DFT results

## H_i defect in amorphous In-W oxide, cation ratio In:W = 5:1, averaged over sites
HSE06 + transition-state theory with r2SCAN prefactors results
remark: a learned potential made the glass; not checked against measurements
log10(k/s⁻¹) for the lowest-barrier proton transfer between O atoms at 100 °C, q = +1: 3.2

## rhombohedral GeTe, oxygen substituting for tellurium
r2SCAN+rVV10 with HSE06 band edges results
remark: spin-orbit coupling matters here, and is left out; a charge may not be stable; this method missed its lab check
(-3/-4) thermodynamic transition level above the valence band edge: 0.63 eV
(-3/-4) thermodynamic transition level below the conduction band edge: 0.09 eV

## monoclinic (P21/c) HfO2 with Y on 6.25% of the cation sites and P on 6.25% of the cation sites, stress-free, one quasi-random Hf28Y2P2O64 cell
DFT-HSE06 results
remark: not checked against measurements
calculated band gap (counting any defect levels): 5.58 eV

## alpha-quartz SiO2 [P3221], C on O's site next to interstitial K, net spin 0 μB at charge +3 and 1 μB at charge +2
DD-r2SCAN results
remark: it has rearranged away from the named sites; the same atoms are lower as another defect; the pair isn't bound at some charges; an unsure charge correction; such values missed their lab check
vertical emission energy for radiative electron capture at charge state +3: 5.90 eV
vertical excitation energy from the defect level to the CBM, initial charge state +2: 10.56 eV
vertical photoionization energy for hole emission from charge state +3: 4.68 eV

## SiH3 adsorbed on Si-terminated PtSi(011) (axes b < a < c) precovered with 4.4 PF3 per nm², in-plane cell area 1.58 nm²
optB88-vdW//rev-vdW-DF2 results
remark: the same calculation in rev-vdW-DF2 missed its lab check on clean surfaces; the layer rearranges into a lower form than its reference; an adsorbed state may be short-lived; the search may have missed a lower arrangement of the layer
reaction energy of formation from gaseous SiH4 and gaseous H2: -0.85 eV
ΔΔE_ads vs. clean surface (positive = weaker binding): 0.05 eV

## amorphous 2:1:2 indium-gallium-zinc oxide, Zn atom (neighbours O at 1.98, 1.99, 2.06 and 2.08 Å; nearest metal Zn at 2.82 Å; 4.18 Å from the defect) at an O vacancy with one H 3.8 Å away (charge 0; as H on metal; the missing O was bonded to 2 In and 1 Zn; the metals nearest to the vacant site are Zn at 1.6 Å, Ga at 1.8 Å, Zn at 2.2 Å, Zn at 3.1 Å and In at 3.1 Å)
LAK on r2SCAN geometries results
remark: a learned potential made the glass; this form is never the stable one in HSE06
s-channel spin population in the atom's projector augmented-wave sphere: 0.005 electrons
np↑ − np↓ within the atomic PAW sphere: 0.003 electrons
d-orbital spin population in the atom's PAW sphere: 0.001 electrons

## gas-phase dissociative electron attachment e⁻ + V(NtBu)F3 → VF3 + NtBu⁻
r2SCAN-D4//ωB97X-D3(BJ) results
remark: not checked against measurements
thermodynamic energy threshold E_thr at 0 K: 3.91 eV

## hydroxylated monoclinic ZrO2(-111), with 4.5 bridging OH per nm², C atom (bonded to 3 H and Si; one of 3 alike) of intact adsorbed SiHMe3, coverage 0.75 per nm²
r2SCAN ΔSCF on r2SCAN+rVV10 geometries results
remark: not checked against measurements
core-level C 1s binding-energy shift (relative to C bonded to 3 H and Si in gaseous SiHMe3): -0.58 eV
initial-state part of the C 1s shift (relative to C bonded to 3 H and Si in gaseous SiHMe3): 0.42 eV
final-state (screening) part of the C 1s shift (relative to C bonded to 3 H and Si in gaseous SiHMe3): -1.00 eV